Computed values

Compound & Case & Theory & Remark & Result \\
\hline
gaseous PtS & name: platinum monosulfide & PBE0-D3(BJ)//ωB97X-D3(BJ) & not checked against measurements; includes a large, rough spin-orbit shift & EA_vert 2.06 eV; electron affinity E(optimized neutral) − E(optimized anion) 2.08 eV; anion vertical detachment energy 2.14 eV \\
gas-phase reaction Pd(CO)2 → Pd(CO) + CO & - & ωB97M(2)//PBE0-D3(BJ) & not checked against measurements & bond dissociation enthalpy (BDE) at 298 K 141.2 kJ mol⁻¹ \\